DFT results

Compound; Symmetry; Case; Functional; Remark; Result
unimolecular decomposition of WCl5(NH2)(g) to WCl4(NH2)(g) and Cl(g); -; -; B2GP-PLYP-D3(BJ)//ωB97X-D3(BJ); not checked against measurements; bond dissociation energy (BDE) at 0 K 2.11 eV
monoclinic hafnia; P2_1/c, monoclinic; interstitial B atom, net spin 1 μB at charge +2 and 0 μB at charge +1, in a metastable form at charge +1; HISS; "one charge is never the lowest (negative U); such values missed their lab check"; "energy released on relaxing charge state +2 from the equilibrium geometry of charge state +1 to its own 1.67 eV; Huang–Rhys factor in charge state +2, starting from the geometry of charge state +1 46; effective phonon energy at charge +2, +2/+1 configuration coordinate 32 meV; energy released on relaxing charge state +1 from the equilibrium geometry of charge state +2 to its own 1.55 eV; Huang–Rhys factor in charge state +1, starting from the geometry of charge state +2 39; effective phonon energy at charge +1, +2/+1 configuration coordinate 35 meV"
an O vacancy with added N near the interface of amorphous HfO2 on amorphous In3GaZn2O8; -; 2.9 Å into the amorphous In3GaZn2O8 from interface 1; DFT-HSE06; "one site in one model; the glass itself may hold the carrier; includes a wider rearrangement of the stack; this method missed its lab check"; defect level (+3/+2) above EV of a-In3GaZn2O8 1.32 eV
the gas-phase dissociative ionization e⁻ + RuI2(CO)3 → RuI2(CO)2⁺ + CO + 2 e⁻; -; -; ωB97M-V//ωB97X-D3(BJ); not checked against measurements; thermodynamic energy threshold E_thr at 0 K 9.80 eV
fluorine interstitial (F_i) in a-In-Ga-Zn-O with In:Ga:Zn = 3:2:1; -; at a site where it rests at charge -1 as a fluoride ion, with F bonded to In at 2.14 Å, In at 2.26 Å, Ga at 2.31 Å, Fermi level at the conduction band minimum, against ½F2; DFT-HSE06; "a learned potential made the glass; not checked against measurements; one site in one model"; E^f (q = -1) -2.45 eV
methylated a-SiO2 slab modeling SiOCH, bearing 2.8 Si-CH3 groups and 1.4 OH groups per nm²; -; "reaction Ru(tmm)(CO)3 → Ru(tmm)(CO)2* + CO (Ru(tmm)(CO)3 = tricarbonyl(trimethylenemethane)ruthenium) at a full inhibitor layer of octylphosphonic acid (bound by OctPO3H2 + OH* → PC8H18O3* + H2O; 0.7 per nm²), 1.45 nm² cell"; ωB97M-V//r2SCAN+rVV10; "not checked against measurements; a spectator ligand has slipped on or left its metal; from a constrained structure, not a true saddle; one patch of a glass that a learned potential made; the constraint may raise the top; the slab may have a lower form; the true top may be higher"; "TS energy relative to separated reactants 1.47 eV; activation barrier relative to the adsorbed state 2.17 eV; inhibitor-induced shift in transition-state energy (inhibited minus uninhibited surface, each at its best site) 0.36 eV"
Cl-terminated Si(001)-(2×1) under −1.5% in-plane strain; -; reaction H(g) + Cl* → HCl(g) (abstraction by a radical) at a surface Si atom, 2.29 nm² cell; transition-state theory on rev-vdW-DF2//r2SCAN+rVV10; r2SCAN+rVV10 missed its lab check on barriers; "log₁₀ of the rate of crossing the barrier from the gas, per free site, in s⁻¹, at p = 1 Torr and T = 400 °C 5.3; log₁₀ of the rate of crossing the barrier from the gas, per free site, in s⁻¹, at p = 1 Torr and T = 600 °C 5.4"
SiF3N(CH3)2(ads) → SiF2N(CH3)2(ads) + F(ads) on Si-terminated Mo3Si(110); -; -; rev-vdW-DF2; "this method missed its lab check; the barrier may be too low, as DFT didn't follow the whole path; DFT didn't follow the whole path"; "reaction barrier measured from the adsorbed reactant 0.43 eV; apparent activation energy relative to the gas-phase reactant -0.16 eV"